First-principles data

orthorhombic CuRuO3 (space group #47) by DFT (r2SCAN) -> volume 11.1 Å³/atom
tetragonal CdAg2GeTe4 (space group #121) by DFT (r2SCAN) -> lattice constant a 6.361 Å, lattice constant c 12.76 Å, density 5.863 g/cm³, mean distance to the nearest neighbour 2.693 Å
monoclinic Al2SrO4 (space group #11) by DFT (r2SCAN) -> shear modulus (Hill average) 87.34 GPa, Young's modulus (Hill average) 221.2 GPa, Poisson's ratio (Hill average) 0.266, longitudinal speed of sound in a polycrystal 7.897 km/s, transverse speed of sound in a polycrystal 4.458 km/s
orthorhombic Mo2Ti (space group #69) by DFT (PBEsol) -> density of states within about 0.2 eV of the Fermi level 1.023 states/eV per atom, mean Fermi velocity 4.684 10⁵ m/s, shear modulus (Hill average) 82.56 GPa, Young's modulus (Hill average) 219.4 GPa, Poisson's ratio (Hill average) 0.329, longitudinal speed of sound in a polycrystal 6.126 km/s
orthorhombic Nb2Ti (space group #63) by hybrid DFT (HSE06) -> density of states within about 0.2 eV of the Fermi level 1.000 states/eV per atom
Au3Cu5 (space group Cmmm), at 6 GPa by PET-MAD-S 1.6 (machine-learned potential) -> lowest optical phonon at the zone centre (negative if imaginary) 65.36 cm⁻¹
monoclinic AsSeBr (space group #11) by rVV10 -> electron effective mass 0.22 m_e
monoclinic InKRb2I3Br (space group #6) by hybrid DFT (HSE06) -> calculated band gap 3.71 eV
Ga3SnCN3 (space group Pm) by r²SCAN+D3(BJ)-ATM -> electron effective mass 0.15 m_e
tetragonal WSi (space group #129), uniaxial strain ε = -1% along [100] by DFT (r2SCAN) -> lowest optical phonon at the zone centre (negative if imaginary) 173.8 cm⁻¹
Mg4Mn4Si3Ge (space group I4mm), +1% uniaxial strain along [110] by hybrid DFT (HSE06) (remark: not the ground state) -> density of states within about 0.4 eV of the Fermi level 0.282 states/eV per atom, spin polarisation near the Fermi level -17.30 %, largest spin moment on one atom 4.169 μB
orthorhombic Pt3MgO6 (space group #65) by DFT-LDA (remark: doubtful: it includes the strain energy of another functional's geometry) -> formation energy -1.31 eV/atom
tetragonal ZnCdSi2As4 (space group #82) by PBEsol+D3 -> formation energy -0.11 eV/atom
tetragonal WOCl4 (space group #79), (001) plane strained biaxially by -0.5% by rVV10 -> energy relative to the unstrained cell 0.114 meV/atom, mean in-plane stress, positive in tension -0.155 GPa
Sc2InYN4 (space group C2/m) by DFT (PBEsol) -> lowest optical phonon at the zone centre (negative if imaginary) 116.5 cm⁻¹
triclinic AuAgN4Te2 (space group #2) by DFT-LDA -> volume 23.7 Å³/atom